Simulation summary

amorphous Nb2O5, reaction Nb-O + HBr → Nb-Br + H-O of one molecule with one Nb-O bond, at one 3.39 Å bond picked for a low transition state, with the attacked Nb bonded to 5 O, and the leaving O to 2 Nb at angles of 113° and 134° to the bond, before the molecule comes; r2SCAN+rVV10 (remark: a learned potential made the glass); q_Bader(attacked Nb): 2.77 e; Bader charge q(O) of the leaving atom: -1.08 e